DFT results

Crystal  Space group  Case  Method  Remark  Result  expt.
Ge₂La₂Mg  P4/mbm, tetragonal  -1% uniaxial strain along [110]  DFT-PBEsol  -  volume 25.0 Å³/atom  -
NbSe₂Te₂W  P3m1, trigonal  +0.8% biaxial strain in the (0001) plane  DFT (LDA)  doubtful  density of states within about 0.4 eV of the Fermi level 0.477 states/eV per atom  -
ordered In₀.₅Al₀.₅Sb  I4̄2d, tetragonal  -  GLLB-SC  -  calculated band gap 1.30 eV  -
Cr3Si-type PtTi₃  -  -  DFT-r2SCAN  -  density of states within about 0.2 eV of the Fermi level 1.168 states/eV per atom  -
B4AsN3  P-43m  -  GFN1-xTB (tight binding)  -  lowest optical phonon at the zone centre (negative if imaginary) 366.3 cm⁻¹  -
Td-IrTaTe₄  -  -1% biaxial strain in the (001) plane  PBE+D3(BJ)  -  calculated band gap 0.00 eV  -
CuIr₅Mn₂Si₂  Pbam, orthorhombic  -  DFT-PBE  -  volume 14.4 Å³/atom  -
N₃NbTi₂  Immm, orthorhombic  +2.25% biaxial strain in the (001) plane  SevenNet-l3i5 (machine-learned potential)  -  energy relative to the unstrained cell 14.54 meV/atom; mean in-plane stress, positive in tension 10.30 GPa  -
In2Al2PAs3  Pmm2  on the lattice of In2Al2PSb3  MACE-MPA-0+D3(BJ) (machine-learned potential)  -  bulk modulus 31 GPa  -
InO₆PSr₂  P4/mmm, tetragonal  -  DFT-r2SCAN  -  volume 12.3 Å³/atom  -
ordered In₀.₇₅Ga₀.₂₅  Cmmm, orthorhombic  -4.5% biaxial strain in the (100) plane  PET-OMat-S (machine-learned potential)  -  energy relative to the unstrained cell 10.03 meV/atom; mean in-plane stress, positive in tension -0.904 GPa  -
CaPbZrTiO6  Pmm2  -  DFT-PBEsol  doubtful  mean electron mass 0.82 m_e  -
MoW₂Zr  P2/m, monoclinic  +4.5% shear strain between [001] and [010]  PET-OMat-S (machine-learned potential)  -  energy relative to the unstrained cell 7.212 meV/atom; shear stress 3.045 GPa  -
ordered In₀.₅Ga₀.₅Sb  Ima2, orthorhombic  -  WC  -  volume 32.1 Å³/atom  -
LiPtGa2  Fm-3m  -  DFT-PBEsol  -  density of states within about 0.2 eV of the Fermi level 0.227 states/eV per atom; mean Fermi velocity 10.58 10⁵ m/s  -
Bi₂FeO₆Ru  R3, rhombohedral  -4.5% biaxial strain in the (0001) plane  DFT-PBE  -  lattice constant a 5.410 Å; lattice constant c 14.86 Å; density 8.874 g/cm³; mean distance to the nearest neighbour 2.060 Å; shortest distance from Fe to its first shell of neighbours 1.953 Å; longest distance from Fe to its first shell of neighbours 2.161 Å  -
C₂TaV  I4₁/amd, tetragonal  -1% uniaxial strain along [100]  DFT-PBEsol  -  lattice constant c 8.595 Å; density 10.71 g/cm³; mean distance to the nearest neighbour 2.117 Å; shortest distance from Ta to its first shell of neighbours 2.137 Å; longest distance from Ta to its first shell of neighbours 2.188 Å; mean transverse strain 0.144 %  -
Cl₄La₃LuO₄  I4mm, tetragonal  -  vdW-DF-C09  -  calculated band gap 4.20 eV  -
C₂Ge₂Si₃Sn  Cm, monoclinic  -  PET-OMat-S (machine-learned potential)  -  bulk modulus 104 GPa  -
GeMoSi  P4/mmm, tetragonal  -  DFT-r2SCAN  -  calculated band gap 0.00 eV  -
4H-SZn  -  -0.8% biaxial strain in the (10-10) plane  DFT (LDA)  -  hole mass (harmonic mean over directions) 0.402 m_e; energy relative to the unstrained cell 1.091 meV/atom; mean in-plane stress, positive in tension -1.167 GPa  unstrained SZn (phase not stated): hole mass = 0.59 m_e
CdI2-type HfSe₂  -  +1.5% shear strain between [11-20] and [0001]  PBE+D3(BJ)  -  energy relative to the unstrained cell 0.242 meV/atom; shear stress 0.214 GPa  -
ordered AlSb₀.₇₅P₀.₂₅  P4̄3m, cubic  -3% biaxial strain in the (001) plane, other dimensions held  PW91  -  calculated smallest direct gap 0.758 eV  -
ordered PbGe₀.₅Si₂.₅  Cm, monoclinic  on the lattice of Sn2GeSi5  DFT-PBEsol  -  mean distance to the nearest neighbour 2.434 Å; mean distance from the Pb site to its 4 nearest neighbours 2.655 Å  -
AuBa₂Cl₈In  P4mm, tetragonal  at 2 GPa  DFT-r2SCAN  doubtful  density of states within about 0.4 eV of the Fermi level 0.163 states/eV per atom  -
AgBi₂BrS₃  P2₁/m, monoclinic  +1.2% uniaxial strain along [100]  DFT-PBEsol  -  hole mass (harmonic mean over directions) 0.505 m_e; energy relative to the unstrained cell 0.365 meV/atom; uniaxial stress, positive in tension 0.472 GPa  -
CdCu3S2Se2  P3m1  -  DFT-PBEsol  -  density 5.493 g/cm³; mean distance to the nearest neighbour 2.292 Å; lattice constant a 3.736 Å; lattice constant c 13.13 Å; mean distance from the Cu site to its 4 nearest neighbours 2.296 Å  -
CdZnS2  P3m1  -3.6% uniaxial strain along [1-100], other dimensions held  PET-OMat-S (machine-learned potential)  -  energy relative to the unstrained cell 8.348 meV/atom; uniaxial stress, positive in tension -3.261 GPa  -
PdNi2  P63/mmc  -  DFT-PBEsol  -  net moment 0.59 μB/atom  -
Ti4MoN5  C2/m  -3% biaxial strain in the (001) plane  DFT-PBEsol  -  longest distance from Ti to its first shell of neighbours 2.193 Å; strain normal to the (001) plane 2.261 %  -
Ge2SSe  Amm2  -  rVV10  -  volume 22.9 Å³/atom  -
Rh2O3  R-3c  +0.8% biaxial strain in the (0001) plane  DFT-PBEsol  -  hole mass (harmonic mean over directions) 1.979 m_e  -